Simulation summary

| crystal | method | remark | 0 K thermochemical threshold energy [eV] |
|---|---|---|---|
| the gas-phase dissociative ionization e⁻ + InMe2(SiCl3) → InMe(SiCl3)⁺ + CH3 + 2 e⁻ | PBE0-D3(BJ)//ωB97X-D3(BJ) | not checked against measurements | 8.89 |